Computed values

Crystal, Symmetry, System, Method, Remark, Result
monoclinic Al7BN8, #8, "interstitial zinc (Zn_{i}), an ordered alloy", DD-RSH-CAM, the guest may have taken a host atom's site, dNN(Zn–N) at q = +1 1.95 Å
wurtzite AlN, P63mc, Zn on Al's site, HSE06, -, dNN(Zn–N) at q = +1 1.91 Å; zinc displacement from the lattice site in the +1 charge state 0.12 Å; dNN(Zn–N) at q = 0 1.97 Å; zinc displacement from the lattice site in the 0 charge state 0.10 Å; dNN(Zn–N) at q = -1 2.02 Å; zinc displacement from the lattice site in the -1 charge state 0.02 Å
h-BN, P63/mmc, interstitial Zn, HSE06, -, dNN(Zn–N) at q = +2 2.21 Å; dNN(Zn–N) at q = +1 2.44 Å; dNN(Zn–B) at q = 0 2.49 Å; dNN(Zn–B) at q = -1 2.05 Å
ScAl7N8, Cm, "Zn on Sc's site, an ordered alloy", DD-RSH-CAM, this charge state isn't settled, dNN(Zn–N) at q = +3 1.85 Å; zinc displacement from the lattice site in the +3 charge state 0.46 Å; dNN(Zn–N) at q = +1 1.91 Å; zinc displacement from the lattice site in the +1 charge state 0.12 Å
InAl7N8, Cm, "Zn on In's site, an ordered alloy", HSE06, -, dNN(Zn–N) at q = +1 1.91 Å; zinc displacement from the lattice site in the +1 charge state 0.11 Å; dNN(Zn–N) at q = 0 1.96 Å; zinc displacement from the lattice site in the 0 charge state 0.09 Å; dNN(Zn–N) at q = -1 2.00 Å; zinc displacement from the lattice site in the -1 charge state 0.01 Å
Ta3N5, Cmcm, interstitial Zn, HSE06, -, dNN(Zn–N) at q = +2 2.18 Å